- Ti6TaZn5 in Immm: DFT (r2SCAN) orbital-resolved DOS at E$_{F}$ for Ti 3d (eV⁻¹ per Ti atom) 1.12, orbital-resolved DOS at E$_{F}$ for Ta 5d (eV⁻¹ per Ta atom) 0.57, orbital-resolved DOS at E$_{F}$ for Zn 3d (eV⁻¹ per Zn atom) 0.019
- ClCsI$_{2}$Li$_{2}$ in Cmcm: r2SCAN+rVV10 hole effective mass along [001] 0.99 mₑ, m*$_{h}$,b 1.1 mₑ, a-axis hole effective mass 6.5 mₑ
- GaPd$_{8}$Sb$_{2}$ in Immm: DFT (r2SCAN) heat of formation -0.5 eV/atom
- AcFN$_{2}$Np in P4/nmm: DFT (r2SCAN) V/N 16 A^3/atom
- CH$_{3}$EuO$_{7}$S in P4$_{3}$: r2SCAN+rVV10 μ$_{0M}$ 0.51 T
- Ge$_{2}$ScZr in Amm2: DFT (r2SCAN) V/N 19 A^3/atom
- AuGaLi$_{2}$ in F$\bar{4}$3m: DFT (r2SCAN) Drude plasma frequency 7.87 eV, root mean square (RMS) electron velocity on the Fermi surface 11.1 ×10⁵ m/s, ρλ 8.94 ×10⁻¹⁶ Ω m²
- RbLi2TlBr6 in R3: r2SCAN+rVV10 mean Bader effective charge Q$_{B}$ of Rb 0.85 e, mean Bader effective charge Q$_{B}$ of Li 0.91 e, mean Bader effective charge Q$_{B}$ of Tl 1.16 e, mean Bader effective charge Q$_{B}$ of Br -0.64 e
- F$_{8}$LaSb in P2$_{1}$/m: DFT (r2SCAN) modulus of rigidity 14.0 GPa, tensile modulus 36.6 GPa, ν 0.31, calculated density 4.47 g/cm³, modulus of hydrostatic compression 30.4 GPa, universal anisotropy index (5G_V/G$_{R}$ + K$_{V}$/K$_{R}$ − 6) 0.46
- InPd$_{2}$Y$_{3}$ in P4/mmm: DFT (r2SCAN) reflectance dip wavelength 650 nm, dip reflectivity R$_{dip}$ 47 %
- GdLiS$_{3}$Sr in C2/m: hybrid DFT (HSE06) calculated lowest direct bandgap 2.74 eV
- Ba$_{4}$CoI$_{2}$O$_{12}$ in R$\bar{3}$m: r2SCAN shifted to the HSE06 gap threshold energy for direct absorption of 1 per micrometer 3.52 eV, calculated offset of the absorption onset above the band gap 0.52 eV, threshold energy for direct absorption of 10 per micrometer 4.52 eV, α$_{dir}$(589 nm) 0.00 per μm, ideal PCE at 0.5 μm absorber thickness (direct transitions only) 0.9 %
- Br$_{5}$K$_{2}$Rh in Cmcm: r2SCAN+rVV10 main component V$_{zz}$ of the EFG tensor at K 0.82 ×10²¹ V/m², K quadrupolar asymmetry parameter η$_{Q}$ 0.32, absolute value of eQV_zz/h at the potassium nucleus 1.20 MHz, highest ν$_{NQR}$(K) 0.611 MHz, main component V$_{zz}$ of the EFG tensor at Rh 5.50 ×10²¹ V/m², Rh quadrupolar asymmetry parameter η$_{Q}$ 0.31
- KMo$_{2}$O$_{8}$Tl in P$\bar{3}$m1: DFT (r2SCAN) 4d orbital population per Mo atom (occupied states) 3.4, band center ε_4d − E$_{VBM}$ of occupied Mo states -3.15 eV, 2p orbital population per O atom (occupied states) 4.8, band center ε_2p − E$_{VBM}$ of occupied O states -1.51 eV
- Y2CuSi2 in C2/m: DFT (r2SCAN) 4d orbital population per Y atom (occupied states) 2.2, normalized first moment of the occupied Y 4d projected density of states about E$_{F}$ -2.51 eV, 3d orbital population per Cu atom (occupied states) 9.7, normalized first moment of the occupied Cu 3d projected density of states about E$_{F}$ -3.77 eV, 3p orbital population per Si atom (occupied states) 3.1, normalized first moment of the occupied Si 3p projected density of states about E$_{F}$ -3.04 eV
- Cl$_{2}$PdS$_{4}$Se$_{2}$ in P$\bar{1}$: r2SCAN+rVV10 mean Bader effective charge Q$_{B}$ of Pd 0.46 e, mean Bader effective charge Q$_{B}$ of Se 0.36 e, mean Bader effective charge Q$_{B}$ of S -0.05 e, mean Bader effective charge Q$_{B}$ of Cl -0.50 e
- CaNiPdSi$_{2}$ in I$\bar{4}$m2: DFT (r2SCAN) unscreened Drude ħω_p 5.24 eV, lowest bulk plasmon energy 16.10 eV, negative of the ratio of the real to the imaginary part of the permittivity at 633 nm 0.54, percentage of solar radiation absorbed by an opaque slab 37 %, luminous transmittance T$_{lum}$ for a 10 nm thin film 43 %, spectral extent of optical hyperbolicity 0.00 eV
- ordered Hf$_{0.5}$Zr$_{1.5}$Co in Fmm2: DFT (r2SCAN) total magnetic moment per atom 0.0 Bohr magnetons per atom
- CrInSe$_{3}$ in Cmc2$_{1}$: hybrid DFT (HSE06) calculated E$_{g}$ 1.3 eV
- Mg$_{3}$Pt$_{4}$Zr in Pmma: DFT (r2SCAN) main component V$_{zz}$ of the EFG tensor at Zr -3.75 ×10²¹ V/m², Zr quadrupolar asymmetry parameter η$_{Q}$ 0.29, absolute value of eQV_zz/h at the zirconium nucleus 16.0 MHz, highest ν$_{NQR}$(Zr) 4.71 MHz
- Mg$_{3}$Rh$_{13}$ in Amm2: DFT (r2SCAN) d$_{NN}$(Rh–Rh) 2.62 angstrom, nearest-neighbour Mg–Rh distance 2.64 angstrom
- Pt$_{2}$Sr$_{4}$Zn$_{3}$ in C2/m: DFT (r2SCAN) unscreened Drude ħω_p 3.08 eV, minimum unscreened ħω_p over polarizations 2.36 eV, lowest bulk plasmon energy 8.30 eV, negative of the ratio of the real to the imaginary part of the permittivity at 633 nm 0.61, percentage of solar radiation absorbed by an opaque slab 41 %, luminous transmittance T$_{lum}$ for a 10 nm thin film 41 %
- Hg2OCl in C2/c: r2SCAN+rVV10 absolute value of eQV_zz/h at the chlorine nucleus 24.5 MHz, highest ν$_{NQR}$(Cl) 12.6 MHz
- Ba$_{3}$IrZn in P2$_{1}$/m: r2SCAN+rVV10 heat of formation -0.2 eV/atom